crystal  symmetry  case  method  remark  E_vac − E_CBM [eV]  observed
Na3PSe4(100)  P-421c  14.7 Å thick film  DFT (PBE)  -  4.02  -
PtTe2  -  two-dimensional structure  DFT (PBE)  -  4.00  -
InAl2P2As(11-20)  P3m1  6.0 Å thick film  DFT (LDA)  -  5.05  -
BeTe(110)  F-43m  5.9 Å thick film  r2SCAN+D4  -  4.06  -
ordered Ge0.25Si0.75(010)  Pmc21  13.4 Å thick hydrogen-passivated film  HSE06@PBE  -  3.41  -
HgZn2Te3(11-20)  P3m1  6.6 Å thick film  DFT (LDA)  -  3.78  -
SiP  -  As substituting for P (site 3 of 3) in a sheet, 1 in 18  SCAN  doubtful  3.88  -
ordered Cd0.5Zn0.5S0.5Se0.5(11-20)  R3m  8.2 Å thick film  PBEsol+D3(BJ)  -  4.25  -
ordered Cd0.75Zn0.25S0.5Se0.5(010)  Cm  10.3 Å thick film  hybrid DFT (HSE06)  -  3.78  -
SnSi2Ge3  Imm2  (010) surface, 6.1 Å film, hydrogen-capped  DFT (LDA)  -  3.18  -
α-MgH2(001)  -  15.0 Å thick film  PBE+D3  -  1.87  -
HgSnCO(11-20)  R3m  10.9 Å thick film  WC  -  4.60  -
CuPt-ordered InAlP2  R3m  (11-20) surface, 6.0 Å film  PBE+D3(BJ)  -  4.85  -
SnGeO4  Cmmm  (100) surface, 6.5 Å film  DFT (LDA)  -  7.70  -
brucite-type H2NiO2  -  two-dimensional structure, 2 layers thick  LDA+U  -  1.39  -
PbSb2O6-type CaSb2O6(11-20)  -  10.6 Å thick film  hybrid DFT (HSE06)  -  4.78  -
r-BN  R3m  sheet, 4 layers  rev-vdW-DF2  doubtful  2.02  BN (cubic, F-43m): electron affinity -0.3 eV
Nb2O5(010)  Pmmn  6.4 Å thick film  DFT (PBEsol)  -  3.97  Nb2O5 (phase not stated): electron affinity 4.33 eV
InGa3P2As2  Cm  (010) surface, 6.0 Å film  DFT (PBEsol)  -  4.85  -
Sb4SSe2Te3  -  sheet  DFT (PBE)  doubtful  4.58  -
monoclinic Ag2CO3(001)  -  4.9 Å thick film  DFT (PBEsol)  -  4.30  -
MgZn2Te3(11-20)  P3m1  8.7 Å thick film  HSE06@PBE  -  3.10  -
Ba3P4(010)  Fdd2  4.6 Å thick film  DFT (r2SCAN)  -  1.56  -
SnZnTe2  R3m  two-dimensional structure, 2 layers thick  rev-vdW-DF2  doubtful  3.99  -